Relaxed structures from a DFT study of interstitial O near the interface of amorphous Al2O3 on amorphous SiO2

They can include metastable forms and reference structures, such as a clean host or a free molecule. Learned potentials proposed many of the starting structures, and made any amorphous part.

A periodic cell (Al52O149Si35, charge +1, net moment 1 μB), relaxed in HSE06:
236
Lattice="11 0 0 0 11 0 0 0 24.3453" pbc="T T T"
Al 5.473 1.045 0.124
O 0.861 2.059 0.167
Al 2.505 2.614 0.157
O 3.819 9.036 0.21
Si 7.008 7.526 0.305
O 4.214 2.248 0.435
Si 8.777 5.272 0.421
O 2.958 6.111 0.366
Al 5.923 4.904 0.635
O 2.235 10.858 0.711
Al 10.452 2.949 0.799
Al 0.437 0.472 0.949
O 7.561 4.422 1.141
O 5.957 6.617 1.208
Al 9.81 7.799 1.234
O 8.053 8.386 1.245
O 9.704 1.407 1.251
O 1.763 8.279 1.541
Al 3.684 10.251 1.591
O 5.129 0.262 1.722
O 2.548 3.423 1.726
O 9.426 6.109 1.67
Al 2.307 6.606 1.909
O 5.353 4.18 2.101
Al 4.162 2.953 2.178
O 10.843 3.594 2.38
Al 8.536 1.285 2.585
O 10.479 8.547 2.615
O 0.481 10.929 2.648
O 1.142 5.597 2.742
O 7.5 10.88 2.769
Al 7.4 9.137 2.863
Al 1.183 9.29 2.923
O 7.089 2.318 3.004
Al 7.082 4.177 3.017
Al 10.271 5.21 2.963
Al 5.357 6.861 2.966
O 5.796 8.521 2.961
Al 1.49 3.746 3.12
O 3.583 6.625 3.211
O 3.009 9.967 3.178
Al 5.927 0.906 3.26
O 4.408 2.023 3.637
O 8.709 4.462 3.678
O 1.605 2.083 3.922
O 6.3 5.665 3.924
O 9.539 1.417 4.024
Al 0.272 0.978 4.057
O 8.374 8.406 4.098
O 2.741 4.163 4.338
O 10.202 6.274 4.336
Al 10.173 8.007 4.359
O 0.958 8.574 4.524
Al 3.84 10.347 4.685
O 5.538 10.87 4.668
Al 3.018 5.826 4.79
Al 3.111 2.409 4.975
Al 9.117 5.212 5.35
Al 9.344 2.377 5.503
O 10.829 3.279 5.467
O 0.222 10.932 5.519
O 2.958 0.589 5.595
O 3.546 8.857 5.608
O 4.389 5.752 5.819
Al 6.201 5.978 5.768
Al 7.875 8.237 5.815
O 7.981 6.413 5.987
Al 1.865 8.368 5.983
O 8.335 3.69 6.064
O 1.982 6.629 6.136
O 7.962 10.059 6.108
Al 6.498 0.06 6.223
O 6.091 7.765 6.164
O 9.819 8.361 6.193
O 6.569 1.711 6.544
Al 9.675 10.431 6.49
Al 1.592 0.183 6.625
O 3.483 3.032 6.649
O 10.278 5.493 6.73
O 9.444 1.23 6.806
Al 4.717 8.572 6.886
O 6.073 4.63 7.012
Al 10.956 3.94 7.056
Al 7.074 3.205 7.162
Al 4.319 4.584 7.269
O 5.589 10.038 7.263
O 1.691 9.539 7.363
Al 9.804 6.914 7.644
O 1.257 1.489 7.725
O 1.525 4.263 7.692
Al 1.827 5.969 7.865
O 10.127 10.48 8.217
Al 2.506 2.845 8.253
O 3.532 5.887 8.34
Al 10.497 1.325 8.369
O 10.102 3.122 8.395
O 0.448 6.98 8.474
O 8.752 8.131 8.528
O 3.992 8.767 8.516
O 8.697 5.71 8.754
O 4.243 3.61 8.948
O 7.327 3.319 8.955
Al 2.43 9.399 9.028
Al 5.71 9.618 9.005
Al 8.935 9.716 9.259
O 7.322 10.392 9.332
Al 8.95 4.061 9.358
Al 7.733 7.013 9.423
O 6.21 7.927 9.629
O 5.061 0.125 9.721
Al 5.8 3.649 9.848
O 1.921 2.75 9.94
O 2.428 10.878 9.963
Al 3.702 5.362 10.138
O 10.834 1.043 10.193
O 1.751 5.473 10.168
Al 0.67 6.895 10.257
O 1.888 8.225 10.313
O 5.591 5.294 10.395
Al 6.669 0.645 10.529
Al 1.585 1.258 10.813
O 8.293 1.236 10.915
O 9.746 4.172 10.901
O 9.518 9.884 10.865
O 5.916 2.407 11.116
O 7.765 6.747 11.149
O 3.994 6.888 11.121
Al 4.025 10.84 11.105
Si 9.649 0.432 11.221
Al 5.846 6.972 11.229
O 10.3 7.266 11.186
Al 1.521 3.971 11.276
Si 2.925 7.999 11.628
O 3.324 4.163 11.679
O 3.676 9.342 11.876
O 5.811 10.909 11.948
O 3.098 1.011 12.042
O 0.943 2.381 12.191
Si 9.04 7.082 12.156
O 7.583 3.977 12.272
Si 9.161 4.3 12.403
Si 6.433 2.947 12.617
O 0.912 4.973 12.595
O 10.176 0.651 12.73
O 1.998 7.387 12.779
O 5.995 7.749 12.8
O 9.253 5.763 13.057
O 8.558 8.249 13.158
Si 10.791 2.033 13.317
O 5.303 3.846 13.343
Si 3.705 4.021 13.276
O 9.744 3.222 13.422
Si 6.079 0.228 13.512
O 6.851 1.67 13.521
Si 1.662 5.986 13.563
Si 3.233 1.11 13.676
Si 7.06 8.39 13.812
O 3.099 2.689 13.997
O 3.088 5.311 14.036
O 4.635 0.5 14.182
O 6.853 9.989 14.15
O 2.104 0.186 14.357
O 0.727 6.391 14.792
O 0.186 1.77 14.855
O 7.022 7.67 15.263
Si 1.067 0.603 15.524
O 0.197 10.37 16.051
Si 0.048 6.46 16.228
O 9.847 5.395 16.45
O 10.456 7.94 16.498
O 1.919 1.204 16.742
Si 6.88 7.75 16.858
Si 10.735 9.351 17.212
O 1.185 6.132 17.316
O 5.441 7.139 17.29
O 7.093 9.327 17.309
O 8.161 1.114 17.581
O 7.852 6.666 17.567
O 1.639 3.575 17.763
Si 8.888 5.455 17.757
O 3.15 8.041 17.829
O 8.264 3.941 17.95
O 9.464 9.916 18.009
Si 7.977 10.508 18.038
Si 1.9 2.034 18.098
Si 1.886 5.079 18.286
O 3.464 5.469 18.3
Si 4.222 6.915 18.284
O 0.828 9.173 18.375
Si 8.095 2.445 18.569
O 3.324 1.904 18.861
Si 2.313 8.926 18.868
O 9.78 5.963 19.027
O 3.078 10.319 19.034
O 0.81 1.333 19.113
O 6.65 2.25 19.3
O 7.316 10.679 19.518
O 1.166 5.147 19.749
O 9.19 2.314 19.794
O 4.663 7.172 19.846
Si 3.467 0.632 19.851
Si 6.473 0.895 20.183
Si 10.707 5.612 20.298
O 2.316 8.139 20.295
O 4.945 0.493 20.371
Si 0.87 1.165 20.731
Si 3.641 7.584 21.032
O 2.418 0.834 21.096
O 9.791 4.549 21.099
Si 9.775 2.966 21.161
O 10.929 0.067 21.439
O 0.34 2.553 21.357
O 0.027 6.678 21.446
O 6.941 1.168 21.674
O 4.306 8.735 21.942
O 3.346 6.296 21.991
O 9.939 8.845 22.156
O 8.964 2.502 22.479
O 2.896 3.055 22.525
Si 0.031 7.738 22.631
Si 10.177 10.334 22.662
Si 7.926 1.342 22.901
O 1.511 8.342 22.892
O 8.785 10.99 23.099
O 2.539 4.084 23.302
Si 4.879 9.301 23.315
O 5.102 10.862 23.301
Si 3.568 5.558 23.37
O 5.022 4.926 23.531
O 6.241 8.472 23.648
O 7.882 6.354 23.903
O 10.503 7.292 24.095
O 0.058 10.24 24.073
O 7.057 1.68 24.216
O 9.846 4.265 24.206
Al 1.902 9.205 24.316

A periodic cell (Al52O149Si35), relaxed in HSE06:
236
Lattice="11 0 0 0 11 0 0 0 24.3453" pbc="T T T"
Al 2.339 2.786 0.044
O 0.7 2.196 0.143
Al 5.508 1.218 0.151
O 3.834 9.164 0.226
O 2.918 6.35 0.291
Si 6.905 7.443 0.348
Si 8.635 5.247 0.484
O 5.001 2.84 0.682
Al 5.737 4.558 0.708
Al 0.335 0.564 0.835
Al 10.304 2.97 0.802
O 2.329 0.391 0.855
O 7.456 4.388 1.247
Al 9.7 7.79 1.226
O 9.623 1.409 1.279
O 5.92 6.536 1.26
O 7.952 8.35 1.288
O 1.847 8.131 1.631
Al 3.644 10.396 1.559
O 5.072 0.385 1.721
O 2.614 3.387 1.717
O 9.384 6.082 1.691
Al 2.35 6.464 2.043
Al 4.234 3.089 2.302
O 10.809 3.573 2.377
O 5.259 4.491 2.46
O 0.488 10.881 2.515
Al 8.459 1.266 2.586
O 10.462 8.508 2.585
O 1.13 5.511 2.781
O 7.418 10.861 2.796
Al 7.308 9.097 2.891
Al 1.151 9.236 2.856
Al 10.259 5.187 2.976
Al 5.395 6.685 2.997
O 7.05 2.338 3.065
Al 1.472 3.656 3.094
Al 7.075 4.221 3.122
O 5.75 8.398 3.077
O 2.974 9.975 3.116
Al 5.878 0.934 3.274
O 3.591 6.534 3.305
O 4.403 2.051 3.703
O 8.738 4.417 3.732
O 1.578 2.016 3.905
Al 0.249 0.899 3.961
O 9.521 1.374 4.001
O 6.465 5.718 4.108
O 8.354 8.418 4.117
O 10.175 6.283 4.338
Al 10.149 8.017 4.338
O 2.699 4.101 4.36
O 0.951 8.558 4.487
Al 3.81 10.309 4.638
O 5.497 10.863 4.668
Al 3.025 5.746 4.852
Al 3.084 2.366 4.987
Al 9.12 5.219 5.372
Al 9.351 2.38 5.457
O 10.834 3.277 5.454
O 0.202 10.904 5.467
O 2.94 0.548 5.579
O 3.529 8.832 5.586
Al 7.873 8.257 5.839
O 4.409 5.685 5.862
Al 6.233 5.982 5.882
Al 1.845 8.341 5.952
O 8.341 3.684 6.09
O 8.057 6.451 6.145
O 1.983 6.604 6.147
O 7.929 10.07 6.127
Al 6.459 0.066 6.217
O 9.824 8.407 6.178
O 6.1 7.753 6.253
Al 9.66 10.424 6.459
Al 1.56 0.159 6.587
O 6.542 1.711 6.571
O 3.475 2.993 6.672
O 10.303 5.471 6.735
O 9.449 1.231 6.771
Al 4.693 8.58 6.876
Al 10.952 3.909 7.049
O 6.092 4.629 7.113
Al 7.089 3.187 7.189
Al 4.32 4.545 7.307
O 1.67 9.518 7.338
O 5.549 10.05 7.263
Al 9.737 6.879 7.613
O 1.24 1.458 7.709
O 1.515 4.236 7.699
Al 1.794 5.948 7.871
O 10.099 10.477 8.197
Al 10.48 1.307 8.347
Al 2.487 2.814 8.252
O 10.098 3.103 8.399
O 3.502 5.856 8.361
O 0.407 6.963 8.468
O 8.724 8.117 8.523
O 3.971 8.752 8.511
O 8.688 5.691 8.785
O 7.341 3.285 8.986
O 4.238 3.586 8.97
Al 2.404 9.386 9.006
Al 5.689 9.607 8.998
Al 8.912 9.706 9.236
O 7.3 10.385 9.325
Al 8.958 4.042 9.371
Al 7.715 7.002 9.432
O 6.193 7.923 9.647
O 5.039 0.111 9.72
Al 5.802 3.645 9.85
O 1.899 2.735 9.939
O 2.404 10.86 9.956
Al 3.681 5.341 10.147
O 10.812 1.024 10.183
O 1.713 5.463 10.183
Al 0.634 6.888 10.243
O 1.865 8.212 10.298
O 5.58 5.285 10.406
Al 6.648 0.633 10.524
Al 1.56 1.242 10.806
O 9.498 9.864 10.845
O 8.272 1.213 10.926
O 9.764 4.155 10.911
O 5.897 2.395 11.115
O 3.975 6.875 11.123
Al 4 10.824 11.097
Si 9.631 0.409 11.212
O 7.748 6.742 11.162
Al 5.828 6.967 11.24
O 10.285 7.255 11.206
Al 1.486 3.96 11.279
Si 2.899 7.985 11.614
O 3.3 4.155 11.674
O 3.651 9.326 11.87
O 5.789 10.901 11.945
O 3.079 1.001 12.031
O 0.919 2.363 12.187
O 7.575 3.963 12.246
Si 9.023 7.07 12.17
Si 9.153 4.284 12.405
Si 6.419 2.943 12.607
O 0.899 4.943 12.628
O 10.164 0.623 12.721
O 1.972 7.372 12.763
O 5.981 7.74 12.816
O 9.234 5.744 13.064
O 8.542 8.232 13.178
Si 10.77 2.009 13.313
O 5.293 3.852 13.327
Si 3.692 4.022 13.267
O 9.713 3.191 13.419
Si 6.061 0.228 13.505
O 6.83 1.671 13.518
Si 1.65 5.98 13.57
Si 3.216 1.106 13.664
Si 7.043 8.392 13.828
O 3.091 2.686 13.982
O 3.087 5.314 14.03
O 6.846 9.996 14.139
O 4.616 0.495 14.174
O 2.083 0.188 14.342
O 0.164 1.763 14.85
O 0.734 6.409 14.803
O 6.995 7.714 15.296
Si 1.082 0.634 15.535
O 0.237 10.414 16.117
Si 0.069 6.509 16.247
O 9.873 5.442 16.472
O 10.467 7.991 16.488
O 1.978 1.295 16.681
Si 6.883 7.803 16.898
O 1.214 6.209 17.331
O 5.456 7.188 17.348
Si 10.743 9.38 17.252
O 7.096 9.38 17.354
O 8.178 1.152 17.558
O 7.874 6.718 17.569
O 1.717 3.659 17.716
Si 8.906 5.505 17.774
O 8.28 3.989 17.93
O 3.18 8.117 17.877
Si 1.965 2.115 18.049
O 9.467 9.949 18.031
Si 7.99 10.567 18.074
Si 1.899 5.146 18.31
O 3.472 5.55 18.37
Si 4.239 6.989 18.352
O 0.815 9.155 18.419
Si 8.091 2.491 18.543
O 3.391 1.951 18.799
Si 2.308 8.97 18.918
O 0.858 1.437 19.043
O 9.781 6.02 19.046
O 3.016 10.392 19.053
O 6.611 2.31 19.201
O 7.354 10.789 19.56
O 1.133 5.162 19.744
Si 3.477 0.706 19.835
O 9.155 2.335 19.781
O 4.69 7.253 19.906
Si 6.458 1.009 20.169
O 4.958 0.497 20.325
Si 10.683 5.621 20.33
O 2.327 8.175 20.333
Si 0.896 1.266 20.67
O 2.444 0.983 21.063
Si 9.772 2.977 21.149
O 9.714 4.56 21.072
Si 3.645 7.619 21.094
O 10.92 0.144 21.265
O 0.354 2.648 21.281
O 0.012 6.638 21.51
O 6.845 1.47 21.64
O 3.334 6.342 22.032
O 4.261 8.81 22.006
O 10.054 8.891 22.016
O 9.05 2.427 22.477
Si 10.161 10.411 22.5
Si 0.019 7.771 22.636
O 8.638 10.894 22.712
Si 7.914 1.323 22.821
O 1.527 8.281 22.92
O 2.622 4.069 23.296
Si 3.502 5.391 23.323
Si 4.954 9.395 23.319
O 5.312 10.913 23.352
O 5.047 5.122 23.586
O 6.188 8.415 23.672
O 7.861 6.357 23.935
O 10.92 10.488 23.918
O 10.46 7.396 24.102
O 3.083 1.156 24.213
O 7.196 1.583 24.224
O 9.681 4.262 24.212
Al 2.428 8.077 24.316

A periodic cell (Al52O149Si35), relaxed in HSE06:
236
Lattice="11 0 0 0 11 0 0 0 24.3453" pbc="T T T"
Al 5.274 1.05 0.003
O 3.503 1.203 0.117
Al 2.452 2.595 0.115
Al 2.154 8.742 0.107
O 3.876 9.281 0.205
O 0.83 1.938 0.292
O 2.922 6.092 0.346
Si 6.998 7.322 0.325
Si 8.868 5.199 0.443
Al 6.016 4.508 0.546
Al 10.45 2.885 0.817
Al 0.194 0.349 0.923
O 1.729 10.319 0.868
O 7.704 4.313 1.213
Al 9.795 7.798 1.166
O 8.024 8.269 1.231
O 9.571 1.437 1.279
O 6.062 6.369 1.262
Al 3.458 10.764 1.349
O 5.146 0.442 1.692
O 9.578 6.064 1.65
O 1.872 8.01 1.697
O 2.731 3.271 1.778
Al 2.418 6.397 1.958
O 5.461 4.032 2.146
O 10.91 3.569 2.374
O 10.514 8.6 2.486
O 0.347 0.012 2.705
Al 8.541 1.234 2.67
Al 1.255 9.403 2.709
O 7.501 10.833 2.75
Al 7.414 9.086 2.815
Al 4.094 3.364 2.871
Al 5.479 6.719 2.935
Al 7.186 4.117 3.038
Al 10.358 5.186 3.001
O 1.304 5.449 2.982
O 5.878 8.373 3.03
O 3.021 10.219 3.03
O 7.151 2.283 3.124
Al 1.535 3.606 3.098
Al 5.933 0.91 3.225
O 3.724 6.442 3.2
O 8.809 4.445 3.718
O 4.486 1.989 3.854
O 6.358 5.54 3.993
Al 0.256 0.982 4.128
O 9.526 1.409 4.11
O 1.63 2.077 4.072
O 8.447 8.441 4.066
O 3.042 4.04 4.211
O 10.234 6.332 4.311
Al 10.243 8.077 4.252
O 0.999 8.678 4.399
Al 3.859 10.34 4.563
O 5.569 10.822 4.632
Al 3.049 5.774 4.739
Al 3.167 2.251 5.109
Al 9.151 5.249 5.343
O 10.834 3.258 5.514
O 3.566 8.841 5.5
Al 9.327 2.386 5.554
O 0.225 10.938 5.583
O 3 0.498 5.656
O 4.379 5.715 5.836
Al 6.217 5.96 5.791
Al 7.904 8.245 5.76
Al 1.875 8.376 5.856
O 8.013 6.433 6.003
O 1.98 6.617 6.036
O 8.35 3.727 6.111
O 6.104 7.752 6.147
O 7.975 10.053 6.107
Al 6.505 0.06 6.179
O 9.866 8.379 6.177
O 6.577 1.71 6.547
Al 9.685 10.418 6.502
Al 1.604 0.134 6.664
O 3.463 3.023 6.702
O 10.317 5.513 6.715
Al 4.724 8.6 6.807
O 9.425 1.228 6.855
Al 10.936 3.944 7.085
O 6.07 4.634 7.062
Al 7.076 3.204 7.176
O 5.601 10.046 7.236
Al 4.312 4.59 7.3
O 1.715 9.469 7.327
Al 9.821 6.949 7.599
O 1.513 4.269 7.703
O 1.27 1.462 7.751
Al 1.813 5.987 7.765
O 10.146 10.463 8.232
Al 2.477 2.846 8.286
O 3.486 5.889 8.339
Al 10.498 1.311 8.38
O 10.112 3.117 8.427
O 0.464 6.968 8.459
O 8.773 8.123 8.531
O 4.014 8.749 8.463
O 8.71 5.697 8.748
O 7.325 3.305 8.974
O 4.222 3.63 8.985
Al 2.447 9.354 8.997
Al 5.715 9.598 8.969
Al 8.938 9.707 9.257
O 7.322 10.38 9.322
Al 8.947 4.056 9.372
Al 7.751 7.002 9.416
O 6.225 7.915 9.626
O 5.056 0.096 9.71
Al 5.798 3.647 9.861
O 2.423 10.839 9.947
O 1.909 2.729 9.968
Al 3.679 5.342 10.14
O 10.823 1.02 10.209
O 1.742 5.443 10.235
Al 0.676 6.866 10.243
O 1.899 8.197 10.293
O 5.591 5.287 10.403
Al 6.66 0.622 10.518
Al 1.576 1.222 10.819
O 8.279 1.214 10.924
O 9.742 4.152 10.917
O 9.501 9.862 10.873
O 5.902 2.395 11.121
O 7.778 6.736 11.146
O 4.002 6.874 11.11
Al 4.017 10.81 11.093
Si 9.634 0.409 11.232
Al 5.855 6.961 11.221
O 10.316 7.241 11.197
Al 1.516 3.945 11.318
Si 2.925 7.973 11.614
O 3.324 4.139 11.703
O 3.67 9.317 11.877
O 5.796 10.897 11.939
O 3.081 0.973 12.04
O 0.933 2.34 12.212
Si 9.049 7.06 12.162
O 7.575 3.96 12.279
Si 9.155 4.275 12.417
Si 6.422 2.933 12.622
O 10.154 0.62 12.744
O 0.909 4.914 12.663
O 2 7.348 12.755
O 6.003 7.728 12.801
O 9.251 5.739 13.064
O 8.56 8.215 13.18
Si 10.777 1.997 13.335
Si 3.701 4.004 13.297
O 9.727 3.187 13.432
O 5.301 3.832 13.362
Si 6.069 0.213 13.502
O 6.836 1.654 13.522
Si 1.663 5.97 13.58
Si 3.219 1.081 13.675
Si 7.057 8.378 13.821
O 3.098 2.661 13.999
O 3.09 5.296 14.061
O 6.864 9.984 14.126
O 4.623 0.468 14.174
O 2.088 0.167 14.366
O 0.733 6.448 14.784
O 0.16 1.729 14.873
O 6.975 7.715 15.296
Si 1.077 0.596 15.557
Si 0.06 6.498 16.226
O 0.243 10.374 16.153
O 9.852 5.436 16.413
O 10.453 7.968 16.516
O 1.955 1.245 16.724
Si 6.867 7.802 16.9
O 1.208 6.149 17.289
Si 10.739 9.347 17.294
O 5.448 7.19 17.375
O 7.093 9.379 17.362
O 8.195 1.142 17.538
O 7.868 6.717 17.555
O 1.647 3.598 17.741
Si 8.899 5.5 17.724
O 8.256 3.99 17.868
O 3.158 8.053 17.927
Si 1.899 2.06 18.093
O 9.463 9.939 18.068
Si 7.989 10.566 18.076
Si 1.896 5.098 18.276
O 3.476 5.473 18.293
Si 4.23 6.921 18.369
Si 8.06 2.5 18.486
O 0.791 9.079 18.474
O 3.312 1.91 18.865
O 9.799 5.997 18.984
Si 2.287 8.889 18.981
O 0.794 1.36 19.086
O 6.553 2.311 19.087
O 2.965 10.331 19.101
O 7.328 10.834 19.552
O 1.156 5.169 19.721
O 9.099 2.393 19.755
Si 3.406 0.649 19.878
O 4.654 7.106 19.935
Si 6.377 1.046 20.092
O 4.913 0.472 20.311
Si 10.712 5.662 20.278
O 2.329 8.09 20.387
Si 0.831 1.22 20.72
O 2.375 0.906 21.117
Si 9.757 3.04 21.098
O 9.75 4.621 21.061
Si 3.63 7.475 21.154
O 0.311 2.636 21.273
O 10.837 0.152 21.383
O 0.045 6.731 21.405
O 6.711 1.64 21.549
O 4.29 8.684 22.012
O 9.919 8.872 21.995
O 3.295 6.198 22.072
O 8.969 2.521 22.415
Si 9.953 10.382 22.509
Si 7.831 1.424 22.636
Si 10.998 7.81 22.582
O 8.435 10.96 22.571
O 1.458 8.396 22.944
O 5.547 10.747 23.249
O 2.657 3.859 23.326
Si 4.994 9.266 23.323
Si 3.457 5.256 23.398
O 5.027 4.946 23.587
O 6.186 8.229 23.676
O 7.945 6.22 23.909
O 6.036 2.677 24.039
O 10.428 7.324 24.007
O 10.461 10.404 24.02
O 7.153 1.715 24.182
O 9.923 4.202 24.186

A periodic cell (Al52O149Si35, charge -2), relaxed in HSE06:
236
Lattice="11 0 0 0 11 0 0 0 24.3453" pbc="T T T"
Al 5.365 1.18 0.117
Al 2.494 2.574 0.113
Al 2.136 8.686 0.101
O 3.445 1.115 0.151
O 3.846 9.216 0.2
O 0.829 1.964 0.27
Si 6.948 7.369 0.308
O 2.984 6.058 0.364
Si 8.732 5.173 0.488
Al 5.809 4.555 0.713
O 5.162 2.862 0.798
Al 10.442 2.885 0.826
O 1.666 10.251 0.847
Al 0.177 0.356 0.862
O 5.987 6.473 1.244
Al 9.727 7.766 1.18
O 9.573 1.432 1.28
O 7.546 4.361 1.284
O 7.977 8.293 1.252
Al 3.447 10.719 1.302
O 5.129 0.3 1.73
O 9.504 6.041 1.662
O 1.855 7.975 1.688
O 2.699 3.328 1.762
Al 2.438 6.381 1.973
Al 4.332 3.111 2.343
O 10.907 3.553 2.387
O 5.349 4.535 2.523
O 10.487 8.579 2.468
Al 8.488 1.255 2.624
Al 1.23 9.402 2.654
O 0.293 10.993 2.66
Al 7.346 9.069 2.844
O 7.475 10.833 2.795
O 1.236 5.474 2.892
Al 10.375 5.188 2.979
Al 5.466 6.578 2.988
O 2.971 10.207 3.003
O 7.088 2.322 3.106
Al 1.571 3.635 3.105
Al 7.162 4.182 3.137
Al 5.913 0.889 3.204
O 5.872 8.269 3.157
O 3.67 6.503 3.284
O 4.459 2.044 3.732
O 8.841 4.401 3.752
O 1.628 2.031 3.975
Al 0.223 1.008 4.056
O 9.474 1.416 4.085
O 8.437 8.474 4.09
O 6.581 5.668 4.179
Al 10.23 8.106 4.225
O 10.186 6.358 4.292
O 2.794 4.085 4.4
O 0.976 8.701 4.38
Al 3.818 10.396 4.517
O 5.534 10.866 4.649
Al 3.066 5.763 4.783
Al 3.148 2.37 5.005
Al 9.124 5.295 5.327
Al 9.316 2.403 5.522
O 10.869 3.166 5.535
O 3.558 8.904 5.491
O 3.002 0.574 5.614
O 0.206 10.983 5.551
Al 7.915 8.306 5.781
Al 1.871 8.413 5.82
O 4.421 5.726 5.869
Al 6.25 6.019 5.9
O 8.362 3.76 6.134
O 2 6.668 6.051
O 7.954 10.1 6.13
Al 6.48 0.108 6.174
O 8.118 6.521 6.196
O 6.134 7.792 6.241
O 9.874 8.447 6.171
Al 9.686 10.445 6.472
Al 1.608 0.19 6.595
O 6.562 1.752 6.571
O 3.506 3.014 6.723
O 10.352 5.494 6.677
Al 4.715 8.66 6.781
O 9.396 1.251 6.85
Al 10.947 3.924 7.058
Al 7.091 3.232 7.195
O 6.096 4.681 7.162
O 5.58 10.102 7.247
Al 4.316 4.591 7.304
O 1.712 9.521 7.298
Al 9.744 6.926 7.518
O 1.512 4.271 7.704
Al 1.787 5.998 7.723
O 1.269 1.462 7.754
O 10.133 10.483 8.218
Al 10.49 1.318 8.348
Al 2.476 2.846 8.255
O 3.455 5.886 8.345
O 10.128 3.123 8.433
O 0.425 6.956 8.436
O 8.77 8.12 8.535
O 4.009 8.765 8.455
O 8.715 5.686 8.77
O 7.345 3.292 9.002
O 4.225 3.656 9.022
Al 2.43 9.368 8.958
Al 5.707 9.599 8.958
Al 8.936 9.709 9.232
O 7.315 10.374 9.333
Al 8.965 4.051 9.373
Al 7.753 7.001 9.413
O 6.222 7.915 9.636
O 5.05 0.092 9.721
Al 5.811 3.655 9.865
O 1.915 2.733 9.959
O 2.414 10.831 9.953
Al 3.67 5.328 10.117
O 10.814 1.025 10.201
Al 0.652 6.864 10.2
O 1.722 5.445 10.265
O 1.885 8.197 10.269
O 5.602 5.288 10.428
Al 6.653 0.611 10.521
Al 1.568 1.225 10.792
O 8.269 1.2 10.947
O 9.742 4.138 10.932
O 9.504 9.856 10.853
O 5.905 2.393 11.128
O 7.782 6.739 11.149
O 3.991 6.867 11.095
Al 3.997 10.793 11.084
Si 9.633 0.401 11.219
Al 5.846 6.96 11.212
O 10.329 7.234 11.215
Al 1.514 3.944 11.315
Si 2.904 7.96 11.59
O 3.321 4.129 11.709
O 3.647 9.304 11.878
O 5.791 10.88 11.945
O 3.088 0.973 12.033
O 0.932 2.328 12.204
Si 9.051 7.054 12.161
O 7.575 3.951 12.311
Si 9.156 4.266 12.428
Si 6.42 2.919 12.627
O 10.156 0.605 12.734
O 0.915 4.882 12.695
O 1.997 7.333 12.751
O 5.996 7.715 12.801
O 9.252 5.733 13.07
O 8.556 8.204 13.186
Si 10.779 1.983 13.325
Si 3.699 3.993 13.296
O 9.73 3.174 13.438
O 5.297 3.809 13.375
Si 6.061 0.196 13.504
O 6.831 1.637 13.53
Si 1.672 5.958 13.583
Si 3.216 1.073 13.665
Si 7.051 8.359 13.824
O 3.091 2.65 14.001
O 3.105 5.291 14.064
O 6.85 9.965 14.136
O 4.616 0.459 14.177
O 2.083 0.151 14.343
O 0.761 6.427 14.807
O 0.159 1.71 14.864
O 6.967 7.681 15.292
Si 1.087 0.586 15.547
O 0.26 10.363 16.15
Si 0.077 6.483 16.247
O 9.881 5.409 16.438
O 10.459 7.956 16.498
O 1.986 1.253 16.684
Si 6.877 7.765 16.901
O 1.212 6.159 17.329
O 7.109 9.343 17.342
Si 10.749 9.33 17.287
O 5.464 7.146 17.386
O 8.208 1.111 17.511
O 7.89 6.682 17.541
O 1.689 3.604 17.703
Si 8.911 5.458 17.744
O 8.262 3.952 17.85
O 3.187 8.05 17.913
Si 1.927 2.062 18.062
O 9.469 9.913 18.05
Si 7.992 10.543 18.066
Si 1.893 5.087 18.307
O 3.47 5.474 18.334
Si 4.241 6.915 18.393
Si 8.063 2.46 18.483
O 0.806 9.05 18.451
O 3.335 1.895 18.833
O 0.805 1.374 19.025
O 6.546 2.269 19.044
O 9.782 5.941 19.025
Si 2.302 8.874 18.972
O 2.962 10.324 19.067
O 7.319 10.803 19.521
O 9.092 2.346 19.745
O 1.125 5.097 19.732
Si 3.419 0.635 19.857
O 4.671 7.119 19.946
Si 6.393 1.027 20.099
O 4.923 0.442 20.275
Si 10.683 5.575 20.332
O 2.335 8.062 20.363
Si 0.82 1.194 20.662
O 2.365 0.893 21.067
Si 9.717 2.938 21.143
O 9.707 4.528 21.084
O 10.814 0.088 21.214
O 0.298 2.59 21.249
Si 3.636 7.479 21.175
O 6.744 1.645 21.515
O 0.03 6.63 21.462
O 9.974 8.83 21.925
O 4.281 8.704 21.999
O 3.306 6.187 22.064
O 8.992 2.351 22.44
Si 9.921 10.365 22.385
O 8.384 10.848 22.364
Si 0.006 7.779 22.588
Si 7.763 1.301 22.717
O 1.488 8.323 22.915
O 2.743 3.838 23.307
Si 4.962 9.327 23.322
O 5.391 10.831 23.255
Si 3.529 5.245 23.397
O 5.121 5.034 23.551
O 6.203 8.322 23.643
O 7.93 6.269 23.933
O 10.461 10.513 23.872
O 10.427 7.386 24.03
O 7.093 1.535 24.125
O 9.778 4.168 24.227
